DFT results

Q: What does DFT (r2SCAN) give for Yb₄SiTe₂ (space group I4̄2d)?
A: The net moment is 0.00 μB/atom.

Task: estimate the r2SCAN+rVV10 result for KLa2Te3 (space group Immm).
Answer: net moment 0.00 μB/atom

Task: estimate the HSE06+D3 result for Ba₄LaAsS₄ (space group I4/m).
Answer: net moment 0.00 μB/atom

Task: estimate the DFT (r2SCAN) result for Ca₅Ti₂N₆ (space group C2/m).
Answer: net moment 0.00 μB/atom

Task: estimate the DFT (r2SCAN) result for Ta6Ru6AsTe23 (space group Cm).
Answer: net moment 0.00 μB/atom

Q: What does r2SCAN+rVV10 give for RbKBaSiTe4 (space group I222)?
A: The net moment is 0.00 μB/atom.

Q: What does DFT (r2SCAN) give for Pb₂IrO₆ (space group P4₂/mnm) (remark: the magnetic order is undecided)?
A: The net moment is 0.12 μB/atom.

Q: What does DFT-PBEsol give for CaPbGeO₄ (space group Pnma)?
A: The net moment is 0.00 μB/atom.

Task: estimate the DFT (r2SCAN) result for Ba₆CdNi₂W₃O₁₈ (space group P3̄m1).
Answer: net moment 0.00 μB/atom

Q: What does DFT (r2SCAN) give for Ru₂TlP₂ (space group I4/mmm)?
A: The net moment is 0.00 μB/atom.

Task: estimate the r2SCAN+U result for PbMn₂Ti₃O₁₂ (space group P4̄2₁m).
Answer: net moment 0.00 μB/atom

Task: estimate the DFT (r2SCAN) result for AcPtGa₃ (space group I4mm).
Answer: net moment 0.00 μB/atom

Task: estimate the DFT (r2SCAN) result for NbB₃O₆ (space group Pm).
Answer: net moment 0.00 μB/atom

Task: estimate the r2SCAN+rVV10 result for ZnInSnN₃ (space group C222).
Answer: net moment 0.00 μB/atom

Q: What does DFT (r2SCAN) give for NaLi4Mg4Zn5BeAl5Te20 (space group I-4)?
A: The net moment is 0.00 μB/atom.

Q: What does DFT (r2SCAN) give for Zn₇Ni₈Mn(CN)₃₂ (space group P4̄2m) (remark: the magnetic order is undecided)?
A: The net moment is 0.06 μB/atom.

Q: What does DFT (r2SCAN) give for LiAl₅O₂N₄ (space group P2/m)?
A: The net moment is 0.00 μB/atom.

Q: What does DFT (r2SCAN) give for Zr₂Ti₂WC₅ (space group C2/m)?
A: The net moment is 0.00 μB/atom.

Task: estimate the DFT (r2SCAN) result for ScGa₃N₄ (space group Cm).
Answer: net moment 0.00 μB/atom

Q: What does DFT (r2SCAN) give for ZrNb3N4 (space group Pm-3m)?
A: The net moment is 0.00 μB/atom.

Task: estimate the DFT (r2SCAN) result for Ca4Sc7HfZr4AsS23 (space group P1).
Answer: net moment 0.00 μB/atom

Q: What does DFT (r2SCAN) give for HfZnAlGe (space group Pmmm)?
A: The net moment is 0.00 μB/atom.

Q: What does r2SCAN+rVV10 give for NaSiSe₂ (space group P2/m)?
A: The net moment is 0.00 μB/atom.

Q: What does DFT (r2SCAN) give for MgWN2 (space group P63mc)?
A: The net moment is 0.00 μB/atom.

Task: estimate the r2SCANh result for BeV₂O₆ (space group P1̄).
Answer: net moment 0.00 μB/atom

Q: What does r2SCAN+U give for LiY₁₁W₁₂O₄₈ (space group Cm) (remark: the magnetic order is undecided)?
A: The net moment is 0.14 μB/atom.

Q: What does DFT (r2SCAN) give for Pt8Pb (space group I4/mmm)?
A: The net moment is 0.00 μB/atom.

Task: estimate the r2SCAN+rVV10 result for Cs₂SrF₄ (space group Cmce).
Answer: net moment 0.00 μB/atom

Task: estimate the DFT (r2SCAN) result for Ti₅N₆ (space group Cmcm).
Answer: net moment 0.00 μB/atom

Q: What does DFT-PBEsol give for strontium scandate (SrSc₂O₄) (space group Fd3̄m)?
A: The net moment is 0.00 μB/atom.

Task: estimate the DFT (r2SCAN) result for Ca₃Bi₂Sc₃S₄ (space group P3̄m1).
Answer: net moment 0.00 μB/atom

Q: What does DFT (r2SCAN) give for KIn₃C₂ (space group Immm)?
A: The net moment is 0.00 μB/atom.